Calculated properties

r2SCAN+rVV10 gives a (011)-oriented C₃H₉AsN₆O₄ surface [#2] (terminated by H over H₂O₂) a surface energy of 0.23 J m⁻².

DFT-r2SCAN predicts that a (001)-oriented TiW surface [#38] (terminated by Ti₃W over Ti) has a WF of 4.50 eV.

r2SCAN on a learned potential's paths gives Rh migration by the interstitial mechanism in LaRh2Zn2B [P4/mmm] (path: the easiest that leads in all three directions) a migration energy for three-dimensional diffusion of 1.84 eV.

DFT-r2SCAN predicts that a (110)-oriented CdSiN₂ surface [#33] (terminated by CdN over Cd) has a surface energy of 2.09 J m⁻².